Simulation summary

crystal	symmetry	system	theory	remark	result
W2Ba3O9	R-3m	missing barium atom (V_Ba), site 6c at 0 0 0.21	r2SCAN with HSE06 band edges	By its imaginary polar vibration the perfect crystal would distort at 0 K, and these numbers are for the undistorted form	unpaired electrons (charge +1) 1; unpaired electrons (charge 0) 0.00
NaW2O9As	P212121	missing arsenic atom (V_As)	r2SCAN with HSE06 band edges	further charges may be stable	unpaired electrons (charge -2) 1
rock-salt BaO	-	carbon incorporated on the oxygen sublattice (C_O)	r2SCAN with HSE06 band edges	further charges may be stable	unpaired electrons (charge +2) 2
NbGaO4	C2/m	gallium-on-niobium antisite (Ga_Nb)	r2SCAN with HSE06 band edges	-	unpaired electrons (charge +2) 2
monoclinic VLaO4	-	missing oxygen atom (Va_O), site 4e at 0.39 0.22 0.12	r2SCAN with HSE06 band edges	further charges may be stable	unpaired electrons (charge 0) 2
Nb3KO8	Cmcm	interstitial oxygen (O_i)	r2SCAN with HSE06 band edges	-	unpaired electrons (charge +2) 0.00
Ti4Ag2O9	C2/m	missing titanium atom (V_Ti), site 4i at 0.3 0 0.61	r2SCAN with HSE06 band edges	-	unpaired electrons (charge 0) 2
HfK2H6	P-62m	sodium incorporated on the potassium sublattice (Na_K)	r2SCAN with HSE06 band edges	-	unpaired electrons (charge +2) 0.00; unpaired electrons (charge +1) 1; unpaired electrons (charge 0) 0.00